Relaxed structures from a DFT study of Mg on Si's site at the 90° Shockley partial in Si (Fd-3m)

They can include metastable forms and reference structures, such as a clean host or a free molecule. Learned potentials proposed many of the starting structures, and made any amorphous part.

The defect in the dipole's cell (MgSi575, charge -2), relaxed in r2SCAN:
576
Lattice="18.8433 -18.9121 -0.0004 21.0148 18.9121 -0.0003 0 0 15.3992" pbc="T T T"
Si 16.458 -12.989 0.034
Si 23.086 -12.992 0.041
Si 18.673 -12.202 0.031
Si 25.257 -12.157 0.037
Si 11.929 -9.852 0.024
Si 7.473 -6.656 0.043
Si 9.704 -5.788 0.041
Si 30.726 3.375 0.041
Si 30.718 5.792 0.033
Si 32.948 6.661 0.036
Si 26.254 9.056 0.003
Si 28.494 9.858 0.026
Si 15.161 12.175 0.019
Si 21.752 12.21 0.027
Si 17.337 13.004 0.026
Si 23.967 13 0.04
Si 21.009 -16.151 0.086
Si 16.555 -15.35 0.067
Si 9.694 -3.372 0.062
Si 31.814 -2.932 0.063
Si 5.067 -2.748 0.096
Si 37.948 -0.391 0.14
Si 35.358 2.759 0.073
Si 8.648 2.898 0.127
Si 4.342 3.568 0.093
Si 17.236 15.356 0.067
Si 23.87 15.359 0.076
Si 19.415 16.162 0.075
Si 4.744 -0.392 0.242
Si 2.491 0.404 0.161
Si 35.689 0.4 0.171
Si 31.425 -0.647 0.36
Si 9.09 0.619 0.528
Si 29.277 -0.591 1.352
Si 11.357 0.628 1.425
Si 15.739 -0.397 1.699
Si 26.451 -3.56 1.835
Si 13.147 -3.473 1.824
Si 19.907 -3.539 1.84
Si 28.667 -2.839 1.774
Si 15.446 -2.742 1.825
Si 22.145 -2.736 1.844
Si 22.466 -0.388 1.798
Si 17.998 0.394 1.771
Si 24.763 0.358 1.823
Si 18.288 2.744 1.825
Si 11.776 2.91 1.786
Si 20.527 3.546 1.845
Si 13.99 3.597 1.807
Si 14.053 5.936 1.846
Si 15.297 -9.836 1.922
Si 21.952 -9.841 1.92
Si 28.52 -9.79 1.874
Si 17.528 -9.054 1.914
Si 24.148 -9.031 1.912
Si 30.726 -6.765 1.877
Si 17.562 -6.69 1.877
Si 24.174 -6.686 1.879
Si 13.084 -5.853 1.876
Si 19.795 -5.9 1.875
Si 26.38 -5.901 1.857
Si 25.022 2.718 1.87
Si 27.33 3.458 1.905
Si 27.347 5.841 1.891
Si 20.634 5.907 1.874
Si 16.26 6.704 1.866
Si 22.869 6.696 1.888
Si 9.687 6.805 1.865
Si 16.28 9.047 1.9
Si 29.611 9.034 1.949
Si 22.899 9.06 1.918
Si 11.901 9.827 1.876
Si 25.13 9.85 1.93
Si 18.478 9.853 1.911
Si 18.439 12.208 1.945
Si 17.699 -16.14 1.999
Si 19.895 -15.348 2.003
Si 13.097 -13.012 1.966
Si 19.79 -12.992 1.962
Si 15.322 -12.207 1.953
Si 21.987 -12.196 1.96
Si 10.816 -9.022 1.95
Si 10.826 -6.619 1.953
Si 32.914 -5.976 1.955
Si 6.317 -5.886 1.974
Si 32.854 -3.646 2.009
Si 6.244 -3.514 2.01
Si 34.987 -2.753 2.003
Si 8.465 -2.649 2.023
Si 39.044 0.414 2.05
Si 31.955 2.673 1.996
Si 5.44 2.769 2.03
Si 34.18 3.524 1.987
Si 7.568 3.663 2.039
Si 7.51 5.995 1.97
Si 29.603 6.632 1.952
Si 25.104 12.219 1.96
Si 20.638 13.002 1.956
Si 20.535 15.358 1.992
Si 22.732 16.153 2.006
Si 1.427 -0.397 2.075
Si 34.654 -0.399 2.133
Si 32.374 0.326 2.249
Si 5.807 0.422 2.196
Si 8.085 -0.311 2.385
Si 12.371 -0.305 3.421
Si 14.663 0.405 3.597
Si 12.023 -2.646 3.74
Si 25.833 -0.49 3.739
Si 19.086 -0.399 3.695
Mg 28.398 0.191 3.661
Si 21.344 0.401 3.706
Si 14.998 2.749 3.723
Si 10.773 3.759 3.736
Si 18.637 -9.846 3.845
Si 25.229 -9.818 3.843
Si 20.849 -9.057 3.84
Si 14.182 -9.03 3.843
Si 27.423 -9.035 3.801
Si 14.206 -6.656 3.806
Si 20.877 -6.705 3.805
Si 27.422 -6.712 3.791
Si 29.631 -6.001 3.791
Si 16.458 -5.895 3.797
Si 23.087 -5.91 3.802
Si 29.617 -3.684 3.761
Si 23.189 -3.568 3.771
Si 16.555 -3.535 3.755
Si 25.39 -2.773 3.762
Si 18.815 -2.749 3.759
Si 28.504 2.737 3.841
Si 21.621 2.754 3.762
Si 17.221 3.539 3.751
Si 23.887 3.535 3.773
Si 17.325 5.896 3.788
Si 23.979 5.901 3.806
Si 10.78 6.064 3.776
Si 12.999 6.743 3.776
Si 19.541 6.698 3.801
Si 26.234 6.673 3.816
Si 13 9.063 3.795
Si 19.571 9.057 3.833
Si 26.256 9.054 3.848
Si 15.2 9.833 3.83
Si 21.787 9.85 3.845
Si 21.009 -16.151 3.938
Si 16.559 -15.346 3.918
Si 16.46 -12.988 3.884
Si 23.086 -12.99 3.892
Si 18.673 -12.204 3.882
Si 25.258 -12.153 3.888
Si 11.949 -9.822 3.874
Si 7.474 -6.657 3.894
Si 9.704 -5.788 3.891
Si 9.694 -3.372 3.913
Si 31.755 -2.849 3.929
Si 5.066 -2.748 3.947
Si 35.365 2.765 3.923
Si 30.772 3.472 3.901
Si 4.342 3.569 3.944
Si 30.765 5.852 3.883
Si 32.978 6.706 3.888
Si 28.495 9.857 3.875
Si 15.168 12.165 3.869
Si 21.752 12.211 3.878
Si 17.342 13.001 3.874
Si 23.967 13 3.889
Si 17.246 15.353 3.915
Si 23.869 15.36 3.927
Si 19.424 16.161 3.922
Si 37.996 -0.387 3.978
Si 2.485 0.404 4.018
Si 35.766 0.418 4.003
Si 8.648 2.897 3.976
Si 4.74 -0.392 4.096
Si 31.285 -0.552 4.204
Si 9.09 0.619 4.378
Si 11.358 0.628 5.275
Si 15.743 -0.396 5.545
Si 22.394 -0.383 5.641
Si 18.004 0.393 5.612
Si 24.649 0.378 5.573
Si 11.776 2.91 5.635
Si 28.52 -9.793 5.721
Si 30.729 -6.772 5.715
Si 17.559 -6.691 5.728
Si 24.169 -6.691 5.733
Si 13.085 -5.852 5.727
Si 19.79 -5.901 5.724
Si 26.376 -5.911 5.722
Si 26.434 -3.57 5.697
Si 13.148 -3.472 5.674
Si 19.898 -3.542 5.69
Si 28.663 -2.895 5.737
Si 15.448 -2.742 5.673
Si 22.13 -2.738 5.685
Si 18.289 2.742 5.671
Si 24.996 2.733 5.685
Si 20.527 3.545 5.687
Si 27.291 3.532 5.693
Si 13.991 3.595 5.656
Si 14.054 5.934 5.695
Si 20.635 5.905 5.721
Si 16.26 6.703 5.717
Si 22.869 6.696 5.732
Si 9.687 6.803 5.713
Si 11.902 9.821 5.715
Si 13.102 -13.011 5.815
Si 19.788 -12.994 5.814
Si 15.325 -12.206 5.806
Si 21.985 -12.198 5.811
Si 15.298 -9.835 5.773
Si 21.949 -9.844 5.771
Si 17.527 -9.054 5.766
Si 10.816 -9.02 5.801
Si 24.145 -9.035 5.766
Si 10.827 -6.618 5.806
Si 32.912 -5.968 5.787
Si 6.317 -5.887 5.824
Si 32.847 -3.636 5.83
Si 34.988 -2.754 5.838
Si 31.976 2.667 5.828
Si 34.188 3.528 5.844
Si 27.328 5.892 5.76
Si 7.509 5.993 5.819
Si 29.599 6.639 5.796
Si 16.28 9.048 5.752
Si 29.611 9.038 5.803
Si 22.899 9.06 5.766
Si 25.131 9.849 5.777
Si 18.477 9.854 5.762
Si 18.439 12.209 5.796
Si 25.104 12.219 5.809
Si 20.638 13.003 5.807
Si 20.534 15.359 5.845
Si 17.696 -16.142 5.852
Si 19.893 -15.35 5.855
Si 6.244 -3.514 5.861
Si 8.465 -2.649 5.873
Si 1.418 -0.398 5.938
Si 34.704 -0.394 5.917
Si 39.029 0.41 5.92
Si 5.44 2.769 5.88
Si 7.568 3.662 5.888
Si 22.731 16.153 5.858
Si 32.45 0.317 6.034
Si 5.807 0.421 6.048
Si 29.48 -0.706 6.07
Si 8.086 -0.311 6.236
Si 12.374 -0.304 7.27
Si 14.668 0.404 7.446
Si 27.891 0.358 7.441
Si 25.653 -0.393 7.522
Si 27.416 -6.743 7.645
Si 16.448 -5.905 7.648
Si 16.547 -3.541 7.606
Si 23.187 -3.534 7.619
Si 18.806 -2.754 7.61
Si 25.404 -2.746 7.614
Si 12.024 -2.646 7.59
Si 19.065 -0.4 7.552
Si 21.312 0.405 7.563
Si 15 2.747 7.572
Si 28.364 2.683 7.624
Si 21.612 2.756 7.611
Si 17.223 3.535 7.599
Si 23.88 3.539 7.608
Si 10.775 3.759 7.586
Si 17.327 5.892 7.635
Si 10.781 6.064 7.625
Si 13 6.742 7.623
Si 19.542 6.696 7.649
Si 13 9.063 7.641
Si 16.458 -12.991 7.736
Si 23.082 -12.996 7.742
Si 18.672 -12.204 7.733
Si 25.254 -12.164 7.739
Si 11.927 -9.856 7.723
Si 18.638 -9.845 7.696
Si 25.222 -9.832 7.695
Si 14.166 -9.052 7.694
Si 20.851 -9.051 7.691
Si 27.417 -9.059 7.653
Si 7.473 -6.654 7.746
Si 14.195 -6.671 7.656
Si 20.88 -6.694 7.655
Si 29.642 -6.098 7.66
Si 23.092 -5.89 7.651
Si 9.704 -5.786 7.742
Si 29.646 -3.809 7.652
Si 30.718 3.362 7.728
Si 30.712 5.783 7.724
Si 23.974 5.907 7.655
Si 26.22 6.702 7.678
Si 32.944 6.655 7.734
Si 19.572 9.055 7.682
Si 26.248 9.074 7.71
Si 15.196 9.843 7.677
Si 21.787 9.849 7.694
Si 28.494 9.861 7.728
Si 15.159 12.18 7.713
Si 21.753 12.209 7.727
Si 17.337 13.006 7.723
Si 23.968 13 7.739
Si 21.007 -16.154 7.789
Si 16.556 -15.351 7.771
Si 9.695 -3.371 7.763
Si 31.764 -2.899 7.764
Si 5.067 -2.748 7.798
Si 37.946 -0.392 7.842
Si 35.361 2.757 7.776
Si 8.649 2.897 7.826
Si 4.339 3.565 7.795
Si 17.235 15.358 7.762
Si 23.87 15.359 7.777
Si 19.414 16.161 7.773
Si 31.228 -0.616 7.886
Si 4.741 -0.392 7.948
Si 2.486 0.402 7.873
Si 35.691 0.4 7.874
Si 9.092 0.619 8.228
Si 11.36 0.628 9.124
Si 28.99 -0.564 9.271
Si 15.738 -0.397 9.4
Si 26.419 -3.593 9.539
Si 13.146 -3.475 9.524
Si 19.891 -3.545 9.542
Si 28.618 -2.87 9.51
Si 15.445 -2.743 9.525
Si 22.124 -2.739 9.542
Si 22.369 -0.385 9.494
Si 17.997 0.393 9.472
Si 24.613 0.408 9.468
Si 18.287 2.743 9.524
Si 24.958 2.752 9.547
Si 11.778 2.909 9.485
Si 20.525 3.547 9.54
Si 13.994 3.593 9.505
Si 14.056 5.932 9.542
Si 15.29 -9.847 9.622
Si 21.944 -9.849 9.621
Si 28.521 -9.802 9.573
Si 17.521 -9.06 9.615
Si 10.811 -9.03 9.65
Si 24.138 -9.042 9.614
Si 30.744 -6.813 9.583
Si 17.555 -6.697 9.578
Si 24.156 -6.7 9.58
Si 32.91 -5.967 9.644
Si 13.082 -5.856 9.577
Si 19.786 -5.904 9.575
Si 26.358 -5.93 9.564
Si 27.259 3.496 9.559
Si 20.631 5.907 9.573
Si 27.328 5.873 9.595
Si 29.594 6.619 9.646
Si 16.262 6.701 9.563
Si 22.866 6.696 9.584
Si 9.687 6.795 9.564
Si 16.282 9.045 9.594
Si 22.897 9.061 9.617
Si 11.91 9.79 9.578
Si 18.478 9.852 9.61
Si 25.125 9.859 9.635
Si 18.438 12.208 9.642
Si 17.694 -16.145 9.702
Si 19.89 -15.353 9.706
Si 13.082 -13.035 9.663
Si 19.786 -12.997 9.664
Si 15.31 -12.22 9.654
Si 21.982 -12.202 9.661
Si 10.825 -6.624 9.654
Si 6.316 -5.885 9.676
Si 32.848 -3.629 9.691
Si 6.244 -3.513 9.711
Si 34.982 -2.746 9.692
Si 8.465 -2.648 9.724
Si 31.93 2.633 9.676
Si 5.439 2.767 9.73
Si 34.158 3.5 9.686
Si 7.568 3.658 9.739
Si 7.509 5.989 9.669
Si 29.608 9.027 9.65
Si 25.101 12.226 9.664
Si 20.637 13.001 9.656
Si 20.533 15.358 9.691
Si 22.73 16.152 9.706
Si 1.41 -0.4 9.786
Si 34.57 -0.402 9.791
Si 32.226 0.259 9.846
Si 39.016 0.406 9.766
Si 5.808 0.42 9.899
Si 8.087 -0.311 10.086
Si 12.374 -0.305 11.122
Si 27.918 0.31 11.185
Si 14.666 0.405 11.3
Si 29.629 -3.75 11.44
Si 12.023 -2.647 11.44
Si 19.069 -0.401 11.409
Si 25.665 -0.391 11.38
Si 21.319 0.407 11.431
Si 15 2.749 11.425
Si 10.775 3.756 11.436
Si 18.635 -9.846 11.545
Si 25.224 -9.828 11.543
Si 14.164 -9.055 11.543
Si 20.849 -9.052 11.54
Si 27.42 -9.053 11.5
Si 14.194 -6.673 11.506
Si 20.879 -6.694 11.505
Si 27.419 -6.735 11.487
Si 29.636 -6.055 11.48
Si 16.448 -5.906 11.498
Si 23.091 -5.891 11.501
Si 16.547 -3.542 11.457
Si 23.19 -3.535 11.471
Si 18.806 -2.754 11.464
Si 25.407 -2.745 11.456
Si 28.363 2.644 11.473
Si 21.605 2.758 11.468
Si 17.224 3.538 11.453
Si 23.867 3.546 11.48
Si 17.325 5.896 11.488
Si 23.969 5.91 11.51
Si 10.782 6.06 11.477
Si 13.004 6.728 11.477
Si 19.541 6.696 11.503
Si 26.222 6.683 11.524
Si 13.009 9.043 11.499
Si 19.57 9.056 11.534
Si 15.202 9.83 11.523
Si 21.786 9.847 11.547
Si 21.008 -16.154 11.638
Si 16.547 -15.355 11.618
Si 16.452 -12.995 11.584
Si 23.084 -12.994 11.592
Si 18.667 -12.206 11.582
Si 25.256 -12.161 11.588
Si 11.925 -9.859 11.573
Si 7.473 -6.658 11.594
Si 9.704 -5.789 11.591
Si 9.694 -3.373 11.613
Si 31.758 -2.884 11.628
Si 5.064 -2.748 11.648
Si 35.349 2.751 11.618
Si 30.712 3.354 11.584
Si 4.34 3.566 11.644
Si 30.709 5.777 11.58
Si 32.941 6.651 11.584
Si 26.251 9.062 11.553
Si 28.493 9.855 11.575
Si 15.17 12.163 11.554
Si 21.751 12.209 11.579
Si 17.34 13.003 11.571
Si 23.964 13.003 11.592
Si 17.242 15.357 11.606
Si 23.866 15.361 11.628
Si 19.418 16.161 11.62
Si 37.93 -0.394 11.685
Si 2.482 0.401 11.719
Si 35.665 0.392 11.703
Si 8.649 2.896 11.676
Si 4.739 -0.393 11.797
Si 31.26 -0.601 11.911
Si 9.093 0.618 12.078
Si 29.031 -0.604 12.971
Si 11.359 0.629 12.975
Si 15.742 -0.397 13.252
Si 18.003 0.393 13.329
Si 24.648 0.404 13.339
Si 11.777 2.91 13.336
Si 28.521 -9.799 13.421
Si 30.737 -6.795 13.407
Si 17.557 -6.694 13.428
Si 24.165 -6.693 13.429
Si 13.082 -5.856 13.426
Si 19.789 -5.902 13.426
Si 26.371 -5.921 13.409
Si 26.436 -3.582 13.381
Si 13.146 -3.475 13.374
Si 19.896 -3.543 13.393
Si 28.653 -2.893 13.354
Si 15.446 -2.743 13.375
Si 22.13 -2.737 13.394
Si 22.394 -0.385 13.357
Si 18.289 2.742 13.378
Si 24.969 2.749 13.403
Si 20.529 3.544 13.402
Si 27.27 3.486 13.411
Si 13.992 3.594 13.36
Si 14.055 5.932 13.401
Si 20.634 5.905 13.426
Si 27.331 5.865 13.443
Si 16.26 6.705 13.417
Si 22.869 6.692 13.444
Si 9.688 6.798 13.413
Si 11.906 9.804 13.414
Si 17.692 -16.144 13.549
Si 13.088 -13.023 13.513
Si 19.787 -12.996 13.512
Si 15.315 -12.214 13.503
Si 21.984 -12.2 13.51
Si 15.292 -9.843 13.472
Si 21.948 -9.845 13.469
Si 17.523 -9.058 13.465
Si 10.812 -9.03 13.499
Si 24.143 -9.037 13.463
Si 10.825 -6.624 13.503
Si 32.92 -5.995 13.481
Si 6.316 -5.887 13.523
Si 32.866 -3.67 13.522
Si 34.989 -2.764 13.539
Si 31.951 2.651 13.539
Si 34.174 3.516 13.536
Si 7.51 5.991 13.519
Si 29.594 6.622 13.498
Si 29.608 9.028 13.5
Si 16.279 9.05 13.451
Si 22.899 9.057 13.47
Si 25.129 9.85 13.482
Si 18.477 9.855 13.462
Si 18.436 12.21 13.495
Si 25.103 12.22 13.51
Si 20.635 13.003 13.507
Si 20.53 15.36 13.543
Si 19.89 -15.352 13.553
Si 6.244 -3.515 13.559
Si 8.465 -2.649 13.572
Si 1.407 -0.398 13.632
Si 39.01 0.407 13.607
Si 5.441 2.768 13.579
Si 7.569 3.66 13.588
Si 22.727 16.154 13.558
Si 34.622 -0.413 13.657
Si 5.811 0.421 13.744
Si 32.341 0.301 13.767
Si 8.088 -0.312 13.934
Si 12.371 -0.305 14.971
Si 28.091 0.301 14.993
Si 14.663 0.404 15.149
Si 25.785 -0.393 15.217
Si 27.424 -9.045 15.348
Si 27.429 -6.726 15.337
Si 29.651 -6.055 15.322
Si 16.45 -5.903 15.348
Si 23.102 -5.884 15.35
Si 29.662 -3.753 15.298
Si 16.55 -3.54 15.307
Si 23.208 -3.527 15.318
Si 18.811 -2.752 15.314
Si 25.432 -2.736 15.3
Si 12.022 -2.647 15.29
Si 19.084 -0.401 15.263
Si 21.342 0.4 15.292
Si 28.396 2.648 15.322
Si 14.999 2.747 15.276
Si 21.623 2.752 15.325
Si 17.221 3.538 15.302
Si 10.774 3.76 15.287
Si 17.325 5.895 15.338
Si 10.78 6.065 15.328
Si 12.998 6.747 15.328
Si 12.998 9.069 15.35
Si 18.64 -9.842 15.394
Si 25.228 -9.824 15.392
Si 14.167 -9.049 15.393
Si 20.855 -9.048 15.389
Si 14.197 -6.669 15.356
Si 20.888 -6.689 15.354
Si 23.895 3.527 15.352
Si 23.98 5.896 15.366
Si 19.541 6.698 15.352
Si 26.232 6.676 15.378
Si 19.571 9.057 15.383
Si 15.197 9.84 15.38
Si 21.787 9.849 15.396
